Computed values

| Formula | Symmetry | Functional | Volume [A^3/atom] |
|---|---|---|---|
| CdCuSi | P63/mmc | DFT (PBE) | 17.3 |